Calculated properties

r2SCAN+rVV10 predicts that a free-standing (011) slab of polar orthorhombic (Pca21) Hf$_{0.5}$Zr$_{0.5}$O$_2$ with 8 cation layers (polar axis: c, cation order: alternating Hf/Zr planes, cell: 1×2 (75 Å²), adsorbates per cell: 1 OH⁻ (positive face) and 1 H⁺ (negative face)) (remark: not checked against measurements; sensitive to the arrangement of H) has a vacuum level of the positively polarized surface relative to the negatively polarized surface of -0.64 eV.

r2SCAN+rVV10 predicts that a free-standing (001) slab of polar orthorhombic (Pca21) ZrO$_2$ with 8 cation layers (polar axis ∥ c, H$_2$O adsorbed on both sides (2 per side per 27 Å² cell), the positive side losing 1 H⁺ per cell to the negative side) (remark: not checked against measurements; sensitive to the arrangement of H) has a vacuum level of the positively polarized surface relative to the negatively polarized surface of 0.63 eV.

PBEsol on r2SCAN+rVV10 geometries gives a free-standing (011) slab of polar orthorhombic (Pca21) HfO$_2$ with 8 cation layers (polar axis: c, biaxial strain: +1.5%, adsorbates: none) (remark: not checked against measurements; it may have no barrier to the lower form; only metastable) a vacuum level of the positively polarized surface relative to the negatively polarized surface of -1.56 eV.